DFT results

formula  system  method  remark  theoretical mean energy of the majority-spin Mo d level in the gap (above the valence band edge) [eV]  theoretical bottom of the majority-spin Mo d level in the gap (above the valence band edge) [eV]  theoretical top of the majority-spin Mo d level in the gap (above the valence band edge) [eV]  filling of the majority-spin Mo d level in the gap [%]  share on Mo of the majority-spin Mo d level in the gap [%]
SrTiO3 in the cubic Pm-3m structure with 6.25% of the Ti atoms replaced by Mo (1.0×10²¹ cm⁻³)  periodic array of neutral dopants, at the undoped r2SCAN lattice, site symmetry m-3m, no spin-orbit coupling  LAK on r2SCAN geometries  not checked against measurements; another form is close in energy, and other methods may prefer it; its carriers are neither clearly free nor bound  2.19  1.96  2.38  64  57